Computed values

DFT-PBEsol run on SrMgHfPt₂ [F222, orthorhombic] finished: density of states within about 0.4 eV of the Fermi level = 0.665 states/eV per atom, highest zone-centre vibration of the computed cell = 303.2 cm⁻¹
DFT-HSE06 run on IrCoCuAl₃ [P4mm, tetragonal] finished: density of states within about 0.4 eV of the Fermi level = 0.186 states/eV per atom, spin polarisation near the Fermi level = -22.44 %, largest spin moment on one atom = 1.202 μB
DFT-PBEsol run on PdPtTe10 [P-1] finished: density of states within about 0.4 eV of the Fermi level = 0.463 states/eV per atom, shear modulus (Hill average) = 20.46 GPa, Young's modulus (Hill average) = 53.69 GPa, highest zone-centre vibration of the computed cell = 163.9 cm⁻¹, energy of mixing from PtTe5 and PdTe5 in the C2/m structure = -0.173 meV/atom, Poisson's ratio (Hill average) = 0.312
r2SCAN+SOC run on Ta₂TiMo₉ [Immm, orthorhombic] finished: density of states within about 0.4 eV of the Fermi level = 0.562 states/eV per atom, energy of mixing from TaMo3 and TiMo3 in the Fm-3m structure = -3.333 meV/atom